DFT results

formula & symmetry & case & method & remark & result \\
\hline
Mg$_2$Ga$_2$Se$_2$S$_3$ & P-3m1, #164 & temperature: 600 K & r2SCAN+rVV10 & - & lattice thermal conductivity 3.6 W/(m·K); κ$_{lat}$ without phonon-isotope scattering 3.7 W/(m·K); lattice thermal conductivity at a grain size of 100 nm 2.8 W/(m·K); lattice component of thermal diffusivity 1.9 mm²/s; isochoric heat capacity per unit volume 1.90 MJ/(m³ K); heat-capacity-weighted mean anharmonic linewidth relative to frequency (%) 4.2 \\
ordered BaTe$_{0.5}$Se$_{2.5}$ & Cm, #8 & temperature: 300 K & r2SCAN+rVV10 & - & lattice thermal conductivity κ$_L$ in the a direction 0.75 W/(m·K); lattice thermal conductivity along the b axis 0.95 W/(m·K); κ$_L$ along c 0.85 W/(m·K) \\
La$_2$CuZnAs$_2$O$_2$ & P-4m2, #115 & temperature: 600 K & r²SCAN & metallic, and in good metals electrons carry most of the heat; the lattice part leaves out scattering by electrons, so may be too high & lattice thermal conductivity κ$_L$ in the a direction 3.1 W/(m·K); lattice thermal conductivity along the b axis 3.1 W/(m·K); κ$_L$ along c 0.85 W/(m·K) \\
NaCdVO$_4$ & Cmcm, #63 & temperature: 300 K & r²SCAN & - & lattice thermal conductivity 2.4 W/(m·K); κ$_{lat}$ without phonon-isotope scattering 2.4 W/(m·K); lattice thermal conductivity at a grain size of 100 nm 2.0 W/(m·K); lattice component of thermal diffusivity 0.99 mm²/s; isochoric heat capacity per unit volume 2.42 MJ/(m³ K); heat-capacity-weighted mean anharmonic linewidth relative to frequency (%) 5.9 \\
lanthanum yttriate & P2$_1$/m, #11 & temperature: 600 K & r²SCAN & - & lattice thermal conductivity 3.0 W/(m·K); κ$_{lat}$ without phonon-isotope scattering 3.0 W/(m·K); lattice thermal conductivity at a grain size of 100 nm 2.2 W/(m·K); lattice component of thermal diffusivity 1.4 mm²/s; isochoric heat capacity per unit volume 2.10 MJ/(m³ K); heat-capacity-weighted mean anharmonic linewidth relative to frequency (%) 4.8 \\
AgPdO(PO$_4$) & P-1, #2 & temperature: 300 K & r²SCAN & - & lattice thermal conductivity κ$_L$ in the a direction 2.4 W/(m·K); lattice thermal conductivity along the b axis 1.6 W/(m·K); κ$_L$ along c 2.1 W/(m·K) \\
sarcopside-type tribasic magnesium phosphate & - & temperature: 600 K & r²SCAN & - & lattice thermal conductivity 3.9 W/(m·K); κ$_{lat}$ without phonon-isotope scattering 3.9 W/(m·K); lattice thermal conductivity at a grain size of 100 nm 3.3 W/(m·K); lattice component of thermal diffusivity 1.2 mm²/s; isochoric heat capacity per unit volume 3.27 MJ/(m³ K); heat-capacity-weighted mean anharmonic linewidth relative to frequency (%) 3.3 \\
scheelite lanthanum orthoniobate & - & temperature: 600 K & r²SCAN & - & lattice thermal conductivity 1.9 W/(m·K); κ$_{lat}$ without phonon-isotope scattering 1.9 W/(m·K); lattice thermal conductivity at a grain size of 100 nm 1.8 W/(m·K); lattice component of thermal diffusivity 0.69 mm²/s; isochoric heat capacity per unit volume 2.72 MJ/(m³ K); heat-capacity-weighted mean anharmonic linewidth relative to frequency (%) 6.7 \\
Cs4CaMg3F12 & R-3m & at 600 K & r²SCAN & - & lattice thermal conductivity 1.1 W/(m·K); κ$_{lat}$ without phonon-isotope scattering 1.1 W/(m·K); lattice thermal conductivity at a grain size of 100 nm 1.0 W/(m·K); lattice component of thermal diffusivity 0.47 mm²/s; isochoric heat capacity per unit volume 2.39 MJ/(m³ K); heat-capacity-weighted mean anharmonic linewidth relative to frequency (%) 8.0 \\
AgGa$_3$As$_2$Se$_2$ & P-4m2, #115 & temperature: 600 K & r²SCAN & - & lattice thermal conductivity 1.1 W/(m·K); κ$_{lat}$ without phonon-isotope scattering 1.1 W/(m·K); lattice thermal conductivity at a grain size of 100 nm 0.96 W/(m·K); lattice component of thermal diffusivity 0.63 mm²/s; isochoric heat capacity per unit volume 1.71 MJ/(m³ K); heat-capacity-weighted mean anharmonic linewidth relative to frequency (%) 7.2 \\
Ba3Y2Cu2PtO10 & C2/m & at 600 K & r²SCAN & - & lattice thermal conductivity 2.0 W/(m·K); κ$_{lat}$ without phonon-isotope scattering 2.0 W/(m·K); lattice thermal conductivity at a grain size of 100 nm 1.7 W/(m·K); lattice component of thermal diffusivity 0.73 mm²/s; isochoric heat capacity per unit volume 2.74 MJ/(m³ K); heat-capacity-weighted mean anharmonic linewidth relative to frequency (%) 4.7 \\
AuPS$_2$ & Pm, #6 & temperature: 300 K & r2SCAN+rVV10 & - & lattice thermal conductivity 11 W/(m·K); κ$_{lat}$ without phonon-isotope scattering 11 W/(m·K); lattice thermal conductivity at a grain size of 100 nm 7.4 W/(m·K); lattice component of thermal diffusivity 6.4 mm²/s; isochoric heat capacity per unit volume 1.64 MJ/(m³ K); heat-capacity-weighted mean anharmonic linewidth relative to frequency (%) 1.7 \\
La$_4$MnOSe$_6$ & P6$_3$mc, #186 & temperature: 300 K & r²SCAN & - & lattice thermal conductivity κ$_L$ in the a direction 0.53 W/(m·K); lattice thermal conductivity along the b axis 0.53 W/(m·K); κ$_L$ along c 0.63 W/(m·K) \\
Ba$_3$SeS$_2$ & Immm, #71 & temperature: 600 K & r2SCAN+rVV10 & - & lattice thermal conductivity 2.5 W/(m·K); κ$_{lat}$ without phonon-isotope scattering 2.5 W/(m·K); lattice thermal conductivity at a grain size of 100 nm 1.7 W/(m·K); lattice component of thermal diffusivity 2.1 mm²/s; isochoric heat capacity per unit volume 1.22 MJ/(m³ K); heat-capacity-weighted mean anharmonic linewidth relative to frequency (%) 5.0 \\
Sc$_4$GeTe$_4$ & C2/m, #12 & temperature: 300 K & r2SCAN+rVV10 & - & lattice thermal conductivity κ$_L$ in the a direction 4.4 W/(m·K); lattice thermal conductivity along the b axis 7.0 W/(m·K); κ$_L$ along c 4.4 W/(m·K) \\
cupric nitrate & P-1, #2 & temperature: 300 K & r2SCAN+rVV10 & - & lattice thermal conductivity κ$_L$ in the a direction 7.0 W/(m·K); lattice thermal conductivity along the b axis 3.5 W/(m·K); κ$_L$ along c 1.2 W/(m·K) \\